Simulation summary

| compound | space group | case | method | remark | E$_{f}$ [eV per atom] |
|---|---|---|---|---|---|
| K2NiF4-type MnSr$_{2}$O$_{4}$ | - | - | r2SCAN meta-GGA | not the ground state; doubtful: it includes the strain energy of another functional's geometry | -2.77 |
| ScTlF$_{4}$ | No. 123 | - | PET-MAD-S 1.6 (machine-learned potential) | - | -3.49 |
| MnSe$_{2}$O$_{6}$ | No. 14 | - | r2SCAN meta-GGA | doubtful: it includes the strain energy of another functional's geometry | -1.21 |
| ordered MoS$_{0.25}$Se$_{1.75}$ | No. 156 | - | r2SCAN meta-GGA | doubtful: it includes the strain energy of another functional's geometry | -0.76 |
| ordered Si$_{0.5}$Sn$_{0.5}$ | No. 119 | - | RPBE | doubtful: it includes the strain energy of another functional's geometry | 0.44 |
| ordered ZrS$_{0.25}$SeTe$_{0.75}$ | No. 6 | - | PET-OMAD-S (machine-learned potential) | doubtful: it includes the strain energy of another functional's geometry | -1.08 |
| RuZrSr$_{2}$O$_{6}$ | No. 123 | - | DFT (PBEsol) | not the ground state | -2.59 |
| TaNbWC3 | P3m1 | - | MACE-MPA-0 (machine-learned potential) | - | -0.33 |
| BiSb$_{3}$Te$_{6}$ | No. 160 | - | revPBE+D3 | - | -0.17 |
| ZnCuCl$_{4}$ | No. 115 | - | PBE+D3(BJ) | - | -0.85 |
| Cu$_{3}$PTe$_{4}$ | No. 121 | - | DFT (PBEsol) | - | 0.02 |
| In5GaAs6 | Cm | - | DFT (PBE) | - | -0.25 |
| MoCrTa$_{2}$P$_{4}$ | No. 156 | - | DFT-LDA | doubtful: it includes the strain energy of another functional's geometry | -0.81 |
| Nb$_{4}$Co$_{2}$Na$_{2}$O$_{13}$ | No. 12 | - | PBE+U | - | -2.60 |
| IrTe$_{2}$ | No. 164 | - | optB88-vdW | doubtful: it includes the strain energy of another functional's geometry | -0.17 |
| ordered HfSe$_{1.25}$Te$_{0.75}$ | No. 8 | Cm order with 46% unlike pairs | PBE+D3(BJ) | - | -1.13 |
| K$_{3}$SbS$_{4}$ | No. 217 | - | LAK | - | -1.13 |
| NiFeGe$_{2}$O$_{6}$ | No. 148 | - | DFT (PBE) | not the ground state; doubtful | -1.22 |
| Cs2NiF6 | Fm-3m | - | DFT (PBEsol) | - | -2.24 |
| ordered In$_{0.5}$Ga$_{0.5}$P$_{0.5}$As$_{0.5}$ | No. 160 | - | DFT (PBE) | - | -0.25 |
| ordered W$_{0.25}$Mo$_{0.75}$N | No. 10 | - | PET-OMat-S (machine-learned potential) | - | -0.43 |
| AlSc$_{2}$YN$_{4}$ | No. 139 | - | SevenNet-l3i5 (machine-learned potential) | - | -1.57 |
| ordered CdS$_{0.5}$Se$_{0.5}$ | No. 8 | Cm order with 56% unlike pairs | DFT (PBEsol) | doubtful: it includes the strain energy of another functional's geometry | -0.58 |
| GeSi$_{2}$O$_{6}$ | No. 5 | - | SevenNet-l3i5+D3(BJ) (machine-learned potential) | - | -2.42 |
| ordered Hf$_{0.25}$Zr$_{0.75}$S$_{2}$ | No. 121 | - | DFT (PBE) | - | -1.45 |
| Nb3Co3Ge2Si | P-6 | - | MACE-MPA-0 (machine-learned potential) | - | -0.48 |
| TiSiO4 | P2 | - | WC | doubtful: it includes the strain energy of another functional's geometry | -2.92 |
| NbTaO4 | Cmmm | - | DFT (PBE) | - | -2.58 |
| Ga$_{2}$PdPt | No. 123 | - | PET-OMat-S (machine-learned potential) | - | -0.52 |
| Co$_{4}$MoTi | No. 216 | - | optB88-vdW | doubtful: it includes the strain energy of another functional's geometry | -0.13 |
| ordered Hf$_{0.5}$Zr$_{0.25}$Ti$_{0.25}$O$_{2}$ | No. 25 | - | DFT (PBEsol) | - | -3.44 |
| Ru$_{2}$HfSc | No. 123 | - | PET-MAD-S 1.6 (machine-learned potential) | - | -0.78 |